Calculated properties

## atomic Cl adsorbed on Rh(100)
rev-vdW-DF2 results
remark: this method missed its lab check
adsorption energy ΔE_ads (exothermic negative): -3.83 eV
formation energy ΔE_f with respect to gaseous HCl and H₂: -1.56 eV

## H₂ adsorbate on Mo(110) precovered with acetylacetonate (acac) at an areal density of 2.3 nm⁻², 1.75 nm² cell, acac: acetylacetonate
rev-vdW-DF2 results
remark: this method missed its lab check on clean surfaces; the layer has a lower arrangement that the search missed
adsorption energy ΔE_ads (exothermic negative): -0.40 eV

## IrCl3 adsorbed on Ir(111) precovered with 7.8 CO per nm², 1.03 nm² cell
rev-vdW-DF2 results
remark: this method missed its lab check on clean surfaces; the layer rearranges into a higher form than its reference, and a lower one may exist
adsorption energy ΔE_ads (exothermic negative): -3.39 eV

## H₂ on Ru/Si-terminated CsCl-type RuSi(110) precovered with 15.4 F atoms per square nanometre, slab cell with a surface area of 0.97 nm²
RPBE//rev-vdW-DF2 results
remark: the same calculation in rev-vdW-DF2 missed its lab check on clean surfaces; the surface itself rearranges; the layer rearranges into a lower form than its reference; an adsorbed state may be short-lived; the layer has a lower arrangement that the search missed; the search may have missed a lower arrangement of the layer; may include a further rebuilding of the surface; the layer is metastable
adsorption energy ΔE_ads (exothermic negative): 0.95 eV
change in adsorbate binding energy from the clean surface (positive = weakened, negative = strengthened): 1.08 eV

## Ni(tmeda)Cl2 adsorbed on Ni/Si-terminated NiSi(111) precovered with 2.6 N(CH3)2 per nm², 1.54 nm² cell, tmeda: tetramethylethylenediamine
r2SCAN+rVV10//rev-vdW-DF2 results
remark: the same calculation in rev-vdW-DF2 missed its lab check on clean surfaces; an adsorbed state may be short-lived; may be bound too weakly, as this method favours another spin
adsorption energy ΔE_ads (exothermic negative): -0.40 eV

## Pt(MeCp)Me3 adsorbed on Ru(0001), with a quarter layer of O in hcp hollows (2×2), non-dissociative adsorption, θ = 0.99 nm⁻²
r2SCAN+rVV10 results
remark: not checked against measurements; partly dissociated, with a bond stretched by over 18%
adsorbate binding energy E_b (more negative = stronger binding): -1.59 eV

## Cl adatom on Al/Ni-terminated NiAl(110) with 12.8 Al per nm² preadsorbed, slab cell with a surface area of 0.94 nm²
rev-vdW-DF2 results
remark: this method missed its lab check on clean surfaces; the surface itself rearranges
adsorption energy ΔE_ads (exothermic negative): -3.85 eV
change in adsorbate binding energy from the clean surface (positive = weakened, negative = strengthened): -0.53 eV

## SiH3(NMe2) adsorbed on fluorinated monoclinic ZrO2(001), with 7.5 bridging F per nm², non-dissociative adsorption, θ = 0.93 nm⁻²
rev-vdW-DF2//r2SCAN+rVV10 results
remark: not checked against measurements
adsorbate binding energy E_b (more negative = stronger binding): -1.05 eV

## iPrOH adsorbed on chlorinated rutile TiO2(110), with 2.6 terminal Cl and 2.6 bridging Cl per nm², non-dissociative adsorption, θ = 0.87 nm⁻²
r2SCAN+rVV10 results
remark: not checked against measurements; depends on the slab's thickness
adsorbate binding energy E_b (more negative = stronger binding): -1.65 eV

## MeOH adsorbed on zinc-blende ZnS(110), with one H2S for each top Zn, a third of them split into SH and H, non-dissociative adsorption, θ = 0.82 nm⁻²
r2SCAN+rVV10 results
remark: not checked against measurements; the surface is metastable, as it has a lower form
adsorbate binding energy E_b (more negative = stronger binding): -0.61 eV

## acetic acid adsorbed on graphite(0001), non-dissociative adsorption, θ = 0.77 nm⁻²
r2SCAN+rVV10 results
adsorbate binding energy E_b (more negative = stronger binding): -0.36 eV

## CoCp(CO)2 adsorbed on a free monolayer of WS2, non-dissociative adsorption, θ = 0.72 nm⁻²
HSE06-D3//r2SCAN+rVV10 results
remark: not checked against measurements
adsorbate binding energy E_b (more negative = stronger binding): -0.75 eV

## F adatom on Si-terminated tetragonal WSi₂(112) at an F precoverage of 14.5 nm⁻², slab cell with a surface area of 1.24 nm²
RPBE//rev-vdW-DF2 results
remark: the same calculation in rev-vdW-DF2 missed its lab check on clean surfaces; the surface itself rearranges; the layer rearranges into a lower form than its reference; may include a further rebuilding of the surface
adsorption energy ΔE_ads (exothermic negative): -3.32 eV
change in adsorbate binding energy from the clean surface (positive = weakened, negative = strengthened): 1.94 eV

## N₂H₄ adsorbed on aminated monoclinic HfO₂ (001) with surface densities of 3.8 bridging NH₂ and 3.8 bridging OH per nm², non-dissociative adsorption, θ = 0.95 nm⁻²
ωB97M-V//r2SCAN+rVV10 results
remark: not checked against measurements; the surface is metastable, as it has a lower form
adsorbate binding energy E_b (more negative = stronger binding): -1.19 eV